First-principles data

tetragonal sodium orthotantalate [#91]; DFT (r2SCAN); computed band gap: 5.13 eV
triclinic Cu10MnPd(PO4)4 [#1]; hybrid DFT (HSE06); computed band gap: 1.39 eV
tetragonal TmYBi2 [#141]; DFT (r2SCAN) (remark: 4f levels left out); computed band gap: 0.00 eV
triclinic Ru11ReO47Br [#1]; hybrid DFT (HSE06); computed band gap: 3.02 eV